First-principles data

Q: What does optB88-vdW give for a (010) film of HfSnO4 (about 7 Å thick ({100} on the underlying tetragonal axes), with S for the outermost O)?
A: The E<sub>vac</sub> − E<sub>CBM</sub> is 5.76 eV.

Task: estimate the HSE03 result for the (0 1 0) surface of GeN<sub>4</sub>SiSn (space group P2<sub>1</sub>/m) (4.7 Å thick layer).
Answer: E<sub>vac</sub> − E<sub>CBM</sub> 5.55 eV

Q: What does rSCAN give for the (1 1 0) surface of chalcopyrite As<sub>2</sub>SnZn (4.1 Å thick layer)?
A: The E<sub>vac</sub> − E<sub>CBM</sub> is 4.28 eV.

Task: estimate the HSE06 hybrid DFT result for the (0001) surface of alpha-O<sub>3</sub>Rh<sub>2</sub> (9.4 Å thick layer).
Answer: E<sub>vac</sub> − E<sub>CBM</sub> 4.21 eV

Task: estimate the DFT (PBE) result for the (11-20) surface of O3-CoNaO<sub>2</sub> (space group R-3m) (5.8 Å thick layer).
Answer: E<sub>vac</sub> − E<sub>CBM</sub> 3.36 eV

Q: What does DFT-LDA give for the (11-20) surface of B<sub>3</sub>P<sub>2</sub>Sb (space group P3m1) (8.5 Å thick layer)?
A: The E<sub>vac</sub> − E<sub>CBM</sub> is 4.84 eV.

Task: estimate the HSE06 hybrid DFT result for the (10-10) surface of CdS<sub>2</sub>Zn (space group P6<sub>3</sub>mc) (10.4 Å thick layer).
Answer: E<sub>vac</sub> − E<sub>CBM</sub> 4.04 eV

Task: estimate the DFT (PBE) result for the (1 1 0) surface of HP3-S<sub>2</sub>Si (6.0 Å thick layer).
Answer: E<sub>vac</sub> − E<sub>CBM</sub> 4.49 eV

Task: estimate the PBE+D3(BJ) result for a two-dimensional crystal of SSeSn (space group P2/m) (thickness of 2 layers).
Answer: E<sub>vac</sub> − E<sub>CBM</sub> 5.31 eV

Task: estimate the r2SCAN meta-GGA result for the (11-20) surface of AlGa<sub>2</sub>In<sub>2</sub>P<sub>5</sub> (space group R3m) (4.0 Å thick layer).
Answer: E<sub>vac</sub> − E<sub>CBM</sub> 3.62 eV

Task: estimate the PBE0@PBE result for the (100) surface of Li3PS4 (space group I-42m) (11.1 Å film).
Answer: E<sub>vac</sub> − E<sub>CBM</sub> 2.64 eV

Experimentally, OSn (P4/nmm) has an electron affinity of 3.8 eV (printed film about 4 nm thick, UPS).
Task: estimate the DFT-LDA result for a two-dimensional crystal of α-OSn (space group P4/nmm) (thickness of 3 layers).
Answer: E<sub>vac</sub> − E<sub>CBM</sub> 4.10 eV

Task: estimate the vdW-DF-cx result for the (1 0 0) surface of Al<sub>5</sub>As<sub>2</sub>P<sub>3</sub> (space group Imm2) (4.0 Å thick layer).
Answer: E<sub>vac</sub> − E<sub>CBM</sub> 3.79 eV

Task: estimate the r2SCAN meta-GGA result for the (11-20) surface of CuPt-ordered GaInSb<sub>2</sub> (4.5 Å thick layer).
Answer: E<sub>vac</sub> − E<sub>CBM</sub> 3.78 eV

Experiment gives AlAs (F-43m) an electron affinity of 3.5 eV (approximate value).
Task: estimate the SCAN result for the (110) surface of zinc-blende AlAs (space group F-43m) (18.2 Å film).
Answer: E<sub>vac</sub> − E<sub>CBM</sub> 4.34 eV

Task: estimate the PBE+D3 result for a two-dimensional crystal of In<sub>4</sub>SSe<sub>3</sub> (space group Cm) (thickness of 2 layers) (remark: doubtful).
Answer: E<sub>vac</sub> − E<sub>CBM</sub> 4.55 eV